First-principles data

Q: What does HSE06 on r2SCAN geometries give for an In atom (bonded to 5 O; 3.78 Å from the defect) at an O vacancy holding one H (charge +1; as H on metal; the missing O was bonded to 2 In and 1 Ga; nearest metals Ga at 1.8 Å, In at 2.3 Å, In at 2.7 Å, Zn at 3.2 Å and In at 3.5 Å) in amorphous InGaZnO4 with a low mass density of 4.75 g cm⁻³ (remark: such values missed their lab check, which had only other elements; a learned potential made the glass)?
A: The indium-115 quadrupolar coupling C_Q is 203 MHz.

Task: estimate the HSE06 on r2SCAN geometries result for an In atom (bonded to 5 O and 1 H; to 6 O without the defect; 2.02 Å from the defect) at an O vacancy holding two H (charge 0; as two H on metals; the missing O was bonded to 4 In; nearest metals In at 1.9 Å, In at 2.4 Å, In at 2.6 Å, In at 3.5 Å and In at 3.6 Å) in non-crystalline In–Ga–Zn oxide with [In]:[Ga]:[Zn] = 2:1:1 (remark: such values missed their lab check, which had only other elements; a learned potential made the glass; includes a lasting rearrangement of the glass).
Answer: indium-115 quadrupolar coupling C_Q 135 MHz

Task: estimate the DFT-r2SCAN result for an In atom (bonded to 5 O at 2.08 to 2.24 Å) (the lower in coupling of 2 such) in amorphous In-Ga-Zn oxide (In:Ga:Zn = 5:1:3) (defect-free, quenched sample 2) (remark: such values missed their lab check, which had only other elements; a learned potential made the glass; the sign means little, as η is near 1).
Answer: indium-115 quadrupolar coupling C_Q -273 MHz and quadrupolar asymmetry parameter ηQ 0.96

Q: What does HSE06 on r2SCAN geometries give for an In atom (bonded to 6 O; 3.94 Å from the defect) at an O vacancy (charge 0; the missing O was bonded to 4 In; nearest metals In at 1.8 Å, In at 2.0 Å, In at 2.6 Å, In at 3.0 Å and In at 3.7 Å) in amorphous In2O3 (a-In2O3) (remark: such values missed their lab check, which had only other elements; a learned potential made the glass; it may ionize in a larger cell)?
A: The indium-115 quadrupolar coupling C_Q is -187 MHz.

Task: estimate the LAK on r2SCAN geometries result for an In atom (bonded to 6 O; 3.32 Å from the defect) at an O vacancy (charge +2; the missing O was bonded to 2 In and 1 Ga; nearest metals In at 2.4 Å, Ga at 2.6 Å, Ga at 2.8 Å, In at 3.0 Å and Ga at 3.2 Å) in non-crystalline In–Ga–Zn oxide with [In]:[Ga]:[Zn] = 1:2:1 (remark: such values missed their lab check, which had only other elements; a learned potential made the glass).
Answer: indium-115 quadrupolar coupling C_Q -231 MHz

Task: estimate the HSE06 on r2SCAN geometries result for an In atom (bonded to 6 O at 2.08 to 2.60 Å) in non-crystalline In–Ga–Zn oxide with [In]:[Ga]:[Zn] = 3:1:2 (pristine, quenched model 4) (remark: such values missed their lab check, which had only other elements; a learned potential made the glass).
Answer: indium-115 quadrupolar coupling C_Q 225 MHz

Task: estimate the LAK on r2SCAN geometries result for an In atom (bonded to 6 O; 2.81 Å from the defect) at an O vacancy holding one H (charge -1; as H on metal; the missing O was bonded to 3 In and 1 Zn; nearest metals Zn at 1.8 Å, In at 1.8 Å, In at 2.2 Å, Zn at 2.9 Å and In at 3.2 Å) in indium zinc oxide (amorphous, 2 In per 1 Zn) (remark: such values missed their lab check, which had only other elements; a learned potential made the glass; it may ionize in a larger cell; metals trap two of the electrons, and in HSE06 such forms are almost never as stable as charge +1; the sign means little, as η is near 1).
Answer: indium-115 quadrupolar coupling C_Q 254 MHz

Q: What does HSE06 on r2SCAN geometries give for an In atom (bonded to 6 O; 3.29 Å from the defect) at an O vacancy holding one H (charge -1; as H on metal; the missing O was bonded to 3 In and 1 Ga; nearest metals In at 1.6 Å, In at 1.7 Å, In at 2.5 Å, In at 3.3 Å and In at 3.4 Å) in non-crystalline In–Ga–Zn oxide with [In]:[Ga]:[Zn] = 4:1:1 (remark: such values missed their lab check, which had only other elements; a learned potential made the glass; it may ionize in a larger cell; metals trap two of the electrons, and in HSE06 such forms are almost never as stable as charge +1)?
A: The indium-115 quadrupolar coupling C_Q is -242 MHz.

Q: What does DFT-r2SCAN give for an In atom (bonded to 5 O; 3.25 Å from the defect) at interstitial H (charge +1; as a hydroxyl; nearest metals Zn at 2.3 Å, Ga at 2.4 Å, Ga at 2.7 Å, Zn at 2.8 Å and Zn at 3.2 Å) in non-crystalline In–Ga–Zn oxide with [In]:[Ga]:[Zn] = 1:1:4 (remark: such values missed their lab check, which had only other elements; a learned potential made the glass; includes a lasting rearrangement of the glass)?
A: The indium-115 quadrupolar coupling C_Q is 287 MHz and the quadrupolar asymmetry parameter ηQ is 0.69.

Task: estimate the DFT-r2SCAN result for an In atom (neighbours O at 2.05, 2.12, 2.13, 2.15 and 2.35 Å; nearest metal In at 3.10 Å; 2.44 Å from the defect) at interstitial H (charge +1; as a hydroxyl; nearest metals In at 2.4 Å, In at 2.8 Å, Zn at 2.8 Å, In at 2.8 Å and In at 2.9 Å) in non-crystalline In–Ga–Zn oxide with [In]:[Ga]:[Zn] = 3:1:1 (remark: such values missed their lab check, which had only other elements; a learned potential made the glass).
Answer: indium-115 quadrupolar coupling C_Q -187 MHz and quadrupolar asymmetry parameter ηQ 0.37

Task: estimate the HSE06 on r2SCAN geometries result for an In atom (neighbours O at 2.10, 2.21, 2.25 and 2.32 Å; H at 1.75 Å; nearest metal Ga at 3.06 Å; 1.75 Å from the defect) at interstitial H (charge -1; as H on metal; nearest metals In at 1.7 Å, In at 2.1 Å, Zn at 2.9 Å, Ga at 3.0 Å and In at 3.1 Å) in non-crystalline In–Ga–Zn oxide with [In]:[Ga]:[Zn] = 4:2:3 (remark: such values missed their lab check, which had only other elements; a learned potential made the glass; usually not the lowest form at this charge).
Answer: indium-115 quadrupolar coupling C_Q -452 MHz and quadrupolar asymmetry parameter ηQ 0.35

Q: What does DFT-r2SCAN give for an In atom (bonded to 5 O; to 6 O without the defect; 2.38 Å from the defect) at an O vacancy holding one H (charge -1; as H on metal; the missing O was bonded to 2 In and 1 Ga; nearest metals Ga at 1.7 Å, In at 2.3 Å, In at 2.4 Å, Ga at 3.1 Å and In at 3.2 Å) in indium gallium oxide (amorphous, 1 In per 1 Ga) (remark: such values missed their lab check, which had only other elements; a learned potential made the glass; metals trap two of the electrons, and in HSE06 such forms are almost never as stable as charge +1; the sign means little, as η is near 1)?
A: The indium-115 quadrupolar coupling C_Q is -262 MHz and the quadrupolar asymmetry parameter ηQ is 0.90.

Q: What does LAK on r2SCAN geometries give for an In atom (bonded to 6 O; 3.86 Å from the defect) at interstitial H (charge -1; as H on metal; nearest metals Zn at 1.8 Å, In at 1.8 Å, Zn at 3.0 Å, Ga at 3.0 Å and In at 3.0 Å) in non-crystalline In–Ga–Zn oxide with [In]:[Ga]:[Zn] = 2:1:2 (remark: such values missed their lab check, which had only other elements; a learned potential made the glass; usually not the lowest form at this charge; includes a lasting rearrangement of the glass)?
A: The indium-115 quadrupolar coupling C_Q is 183 MHz.

Q: What does DFT-r2SCAN give for an In atom (bonded to 5 O and 1 H; to 5 O without the defect; 2.30 Å from the defect) at interstitial H (charge -1; as H on metal; nearest metals Zn at 1.6 Å, In at 2.3 Å, In at 2.6 Å, Ga at 3.4 Å and In at 3.6 Å) in amorphous In-Ga-Zn oxide (In:Ga:Zn = 2:2:1) (remark: such values missed their lab check, which had only other elements; a learned potential made the glass; usually not the lowest form at this charge)?
A: The indium-115 quadrupolar coupling C_Q is -205 MHz and the quadrupolar asymmetry parameter ηQ is 0.65.

Task: estimate the LAK on r2SCAN geometries result for an In atom (bonded to 6 O; 3.51 Å from the defect) at an O vacancy holding one H (charge -1; as H on metal; the missing O was bonded to 1 In and 3 Ga; nearest metals Ga at 1.5 Å, Ga at 2.1 Å, Ga at 2.1 Å, In at 2.3 Å and In at 3.5 Å) in amorphous In-Ga oxide (In:Ga = 1:5) (remark: such values missed their lab check, which had only other elements; a learned potential made the glass; metals trap two of the electrons, and in HSE06 such forms are almost never as stable as charge +1; the sign means little, as η is near 1).
Answer: indium-115 quadrupolar coupling C_Q -147 MHz

Q: What does HSE06 on r2SCAN geometries give for an In atom (bonded to 5 O at 2.06 to 2.21 Å) (the 2nd highest in coupling of 3 such) in non-crystalline In–Ga–Zn oxide with [In]:[Ga]:[Zn] = 10:1:1 (pristine, quenched model 1) (remark: such values missed their lab check, which had only other elements; a learned potential made the glass)?
A: The indium-115 quadrupolar coupling C_Q is -189 MHz.

Q: What does HSE06 on r2SCAN geometries give for an In atom (bonded to 5 O; to 6 O without the defect; 2.69 Å from the defect) at an O vacancy (charge +2; the missing O was bonded to 3 In and 1 Zn; nearest metals Zn at 2.1 Å, In at 2.4 Å, In at 2.6 Å, In at 2.7 Å and Zn at 2.8 Å) in indium zinc oxide (amorphous, 1 In per 1 Zn) (remark: such values missed their lab check, which had only other elements; a learned potential made the glass; the sign means little, as η is near 1)?
A: The indium-115 quadrupolar coupling C_Q is -179 MHz.

Task: estimate the DFT-r2SCAN result for an In atom (bonded to 5 O; 3.43 Å from the defect) at interstitial H (charge -1; as a hydroxyl; nearest metals Zn at 2.5 Å, Zn at 2.6 Å, Ga at 2.9 Å, In at 3.4 Å and Ga at 3.5 Å) in non-crystalline In–Ga–Zn oxide with [In]:[Ga]:[Zn] = 1:1:2 (remark: such values missed their lab check, which had only other elements; a learned potential made the glass; metals trap two of the electrons, and in HSE06 such forms are almost never as stable as charge +1).
Answer: indium-115 quadrupolar coupling C_Q -149 MHz and quadrupolar asymmetry parameter ηQ 0.12

Q: What does LAK on r2SCAN geometries give for an In atom (bonded to 6 O; 3.94 Å from the defect) at interstitial H (charge +1; as a hydroxyl; nearest metals Ga at 2.4 Å, Ga at 2.5 Å, Ga at 2.6 Å, Ga at 2.6 Å and In at 2.7 Å) in amorphous In-Ga-Zn oxide (In:Ga:Zn = 1:4:1) (remark: such values missed their lab check, which had only other elements; a learned potential made the glass; the sign means little, as η is near 1)?
A: The indium-115 quadrupolar coupling C_Q is 176 MHz.

Task: estimate the LAK on r2SCAN geometries result for an In atom (bonded to 5 O; 2.56 Å from the defect) at an O vacancy holding one H (charge +1; as H on metal; the missing O was bonded to 3 In; nearest metals In at 2.1 Å, In at 2.3 Å, In at 2.6 Å, In at 2.9 Å and In at 3.3 Å) in non-crystalline In–Ga–Zn oxide with [In]:[Ga]:[Zn] = 5:1:6 (remark: such values missed their lab check, which had only other elements; a learned potential made the glass).
Answer: indium-115 quadrupolar coupling C_Q -232 MHz

Task: estimate the LAK on r2SCAN geometries result for an In atom (bonded to 6 O; 2.94 Å from the defect) at interstitial H (charge +1; as a hydroxyl; nearest metals Ga at 2.4 Å, In at 2.6 Å, In at 2.9 Å, In at 2.9 Å and In at 3.1 Å) in amorphous In-Ga-Zn oxide (In:Ga:Zn = 3:2:1) (remark: such values missed their lab check, which had only other elements; a learned potential made the glass; includes a lasting rearrangement of the glass).
Answer: indium-115 quadrupolar coupling C_Q 192 MHz